Computed values

Q: What does DFT (r2SCAN) give for KOsO3 (R-3m, no. 166)?
A: The magnetisation μ_0M computed with the r²SCAN functional is 0.00 T.

Task: estimate the DFT (r2SCAN) result for TlFe(SeO4)2 (P321, no. 150).
Answer: magnetisation μ_0M computed with the r²SCAN functional 0.31 T

Q: What does DFT (r2SCAN) give for Mn(NH3)2I2 (Pbam, no. 55)?
A: The magnetisation μ_0M computed with the r²SCAN functional is 0.00 T.

Task: estimate the DFT (r2SCAN) result for KFeF4 (Cmcm).
Answer: magnetisation μ_0M computed with the r²SCAN functional 0.00 T

Q: What does DFT (r2SCAN) give for RbCr2AsSe2 (P-6m2, no. 187)?
A: The magnetisation μ_0M computed with the r²SCAN functional is 0.00 T.

Task: estimate the DFT (r2SCAN) result for pyrochlore Cd2Os2O7.
Answer: magnetisation μ_0M computed with the r²SCAN functional 0.00 T

Task: estimate the DFT (r2SCAN) result for Ba2MnPoO6 (Fm-3m, no. 225).
Answer: magnetisation μ_0M computed with the r²SCAN functional 0.00 T

Q: What does DFT (r2SCAN) give for MnOsF7 (P3m1, no. 156)?
A: The magnetisation μ_0M computed with the r²SCAN functional is 0.16 T.

Q: What does DFT (r2SCAN) give for AuCrS2 (R-3m, no. 166)?
A: The magnetisation μ_0M computed with the r²SCAN functional is 0.00 T.

Task: estimate the DFT (r2SCAN) result for CaMnZnSb2 (P-3m1).
Answer: magnetisation μ_0M computed with the r²SCAN functional 0.00 T

Q: What does DFT (r2SCAN) give for Rb2LiCrBr6 (P-3m1)?
A: The magnetisation μ_0M computed with the r²SCAN functional is 0.00 T.

Task: estimate the DFT (r2SCAN) result for Rb2TcI6 (Fm-3m).
Answer: magnetisation μ_0M computed with the r²SCAN functional 0.00 T

Task: estimate the DFT (r2SCAN) result for BiFeO3 (P4mm).
Answer: magnetisation μ_0M computed with the r²SCAN functional 0.00 T

Q: What does DFT (r2SCAN) give for MnZrTe3 (R-3)?
A: The magnetisation μ_0M computed with the r²SCAN functional is 0.00 T.

Task: estimate the DFT (r2SCAN) result for ScCo2Sn (Fm-3m).
Answer: magnetisation μ_0M computed with the r²SCAN functional 0.00 T